DFT results

- Ag3 Al1 Ge2 (P2$_{1}$/m): r2SCAN meta-GGA E$_{f}$ 0.02 eV/atom
- Cr1 Mn2 O6 (P4$_{2}$/mnm): r2SCAN meta-GGA cell volume per atom 9.2 Å³/atom
- CoInO3 (Cmcm): r2SCAN meta-GGA (remark: the magnetic order is undecided) largest atom-resolved magnetic moment 2.54 μB, saturation magnetization 0.00 T
- Mo1 O3 W1 (R$\bar{3}$): r2SCAN+U cell volume per atom 12.0 Å³/atom
- H6 Mg1 Sc3 (R$\bar{3}$m): r2SCAN meta-GGA shear elastic modulus 56 GPa, Young's modulus (Y) 135 GPa
- Ga1 La1 O5 Tc1 (Pbam): HSE06 hybrid DFT computed direct band gap 3.20 eV
- Bi2 O21 S6 (P$\bar{1}$): r2SCAN+rVV10 bulk modulus B 37 GPa
- Cr6 Ge5 Sn1 Ti6 (P$\bar{6}$2m): r2SCAN meta-GGA bulk modulus B 117 GPa
- Ag1 Fe1 Mn1 O4 (P2/m): r2SCAN+U computed direct band gap 1.36 eV
- B1 N3 Zn3 (P$\bar{6}$): r2SCAN meta-GGA E$_{f}$ -0.35 eV/atom
- FeGaN2 (I-42d): r2SCAN meta-GGA E$_{f}$ -0.34 eV/atom
- La1 O6 Sn1 Ta1 (Pna2$_{1}$): r2SCAN+rVV10 E$_{f}$ -3.02 eV/atom